First-principles data

Compound	Symmetry	Case	Theory	Remark	Result
BeCd2HgTe4	I-42m, no. 121	-	TPSSh	-	formation energy referenced to the I-42m phases of BeCd3Te4 and BeHg3Te4 0.646 meV atom⁻¹
HfSn4Se9Te	P3m1, no. 156	-	HSE	doubtful: it includes the strain energy of another functional's geometry	ΔHf -0.56 eV atom⁻¹
LaIn2Ge2	P-3m1, no. 164	-	MACE-MPA-0 (machine-learned potential)	-	bulk modulus B0 55 GPa
Ca3La3Rh3PdPt2	C2, no. 5	-	PET-OMat-S (machine-learned potential)	-	S-wave velocity of the polycrystalline material 1.783 km s⁻¹; Debye temperature (elastic) 207.0 K
Zr4CN	Cmmm, no. 65	-1% biaxial strain in the (010) plane	HSE	-	mean density of states in a window of roughly ±0.2 eV centred on EF 0.431 states/eV per atom; strain-induced change in total energy 4.245 meV atom⁻¹; avg. in-plane stress (+ = tension) -4.210 GPa
Al3Ga2Sb2As3	Cm	+1% biaxial strain in the (001) plane, other dimensions held	HSE	without LO-TO splitting	top zone-centre optical mode 349 cm^-1
HfSeH2	R3m, no. 160	-2.25% biaxial strain in the (0001) plane	MACE-MPA-0 (machine-learned potential)	-	strain-induced change in total energy 8.958 meV atom⁻¹; avg. in-plane stress (+ = tension) -5.476 GPa
Ti2VB2	P4/mbm, no. 127	-	PET-MAD-S 1.6 (machine-learned potential)	-	lowest optical phonon frequency at Γ (imaginary shown as negative) 172.8 cm^-1
CuZnGa	P-62m	-	HSE	doubtful: it includes the strain energy of another functional's geometry	ΔHf -0.03 eV atom⁻¹
Cd2OTe	I-42d, no. 122	+1.5% biaxial strain in the (001) plane	GGA-PBEsol	-	cell volume per atom 23.3 Å3/atom
Hf3SnO8	I-42m, no. 121	-	optB86b-vdW	-	cell volume per atom 11.2 Å3/atom
TiNbB2	Pm	-	r²SCAN	-	cell volume per atom 11.0 Å3/atom